Simulation summary

## Ni20Zr6P13 (space group No. 174)
DFT-r2SCAN results
heat of formation: -0.9 eV atom⁻¹